Within HSE06, SrBa2Sb2AsP3 in Cm, No. 8 is found to have a formation energy per atom of -0.70 eV/atom.
NbPtIn in F-43m was studied in PET-OMat-S (machine-learned potential), where its formation energy per atom equals -0.40 eV/atom.
Within r2SCAN, W2TaTi in F-43m, No. 216 is found to have a formation energy per atom of -0.02 eV/atom.
Within PBEsol, Al4Li4Si3Ge in P-43m, No. 215 is found to have a formation energy per atom of -0.24 eV/atom.
GaNb2C in R-3m, No. 166 was studied in HSE06, where its formation energy per atom equals -0.59 eV/atom.
Within HSE06, SnZnAu2S4 in I-42m, No. 121 is found to have a formation energy per atom of -0.30 eV/atom.
In3Ga in I4/mmm was studied in LDA, where its formation energy per atom equals 0.04 eV/atom.
Within HSE06, Ir2RhTa in P4/mmm, No. 123 (remark: doubtful: it includes the strain energy of another functional's geometry) is found to have a formation energy per atom of -0.85 eV/atom.